Calculated properties

r²SCAN run on ZnCaBaP2 (space group Cmc2_1) finished: me* = 0.34 mₑ
LDA run on GaScN2 (space group Cm) (remark: doubtful) finished: me* = 0.27 mₑ
r2SCAN+rVV10 run on C4H8N10O8 (space group P-1), under 4.5 GPa pressure (remark: doubtful) finished: me* = 3.88 mₑ
HSE06+D3(BJ) run on C15H15N3O2 (space group P-1), under 2 GPa pressure finished: me* = 2.36 mₑ
mTASK run on C24H20ClNO2Se2 (space group P-1) (remark: doubtful) finished: me* = 6.41 mₑ
r²SCAN run on CaGeO3 wollastonite finished: me* = 0.45 mₑ
LDA run on MoSc6O12 (space group R-3) (remark: doubtful) finished: me* = 3.89 mₑ
LDA run on Sn3MgO4 (space group I4mm), applied [110]–[001] shear of +1.2% finished: me* = 0.46 mₑ
rev-vdW-DF2 run on SnTeS4 (space group P-1) finished: me* = 0.56 mₑ
r2SCAN+rVV10 run on C8H7ClO2Ru (space group P-1), under 2 GPa pressure (remark: doubtful) finished: me* = 3.34 mₑ
HSE06 run on MgPb4SSe4 (space group I4/m), at 6 GPa finished: me* = 0.20 mₑ
mBEEF run on BeCs4As2 (space group R-3m) finished: me* = 0.36 mₑ